Calculated properties

formula  space group  system  theory  E_form [eV per atom]  measured
LaNiSb2  P4/nmm  -  r2SCAN+rVV10  -0.86  -
cinnabar HgTe  P3121  -  r2SCAN+rVV10  -0.15  HgTe (F-43m): formation enthalpy = -7.6 kcal/mol (298 K)
Cs3Fe3Os4O16  P-43m  -  r2SCAN+U  -1.50  -
ScTi3Fe4Sn4  Pm  -  r2SCAN  -0.20  -
YCuAlP  R3m  -  r2SCAN+rVV10  -0.65  -
Rh2PtSn  Pmmn  -  r2SCAN  -0.28  -
InTi3N5  Cmcm  -  r2SCAN  -1.22  -
K2Zn3Po4  Ibam  no spin  r2SCAN  -0.61  -